Simulation summary

We ran DFT (r2SCAN) on Mg1 O2 Zn1 [#129] (uniaxial strain ε = +3% along [100]) and found that its average volume per atom is 9.7 Å³ per atom.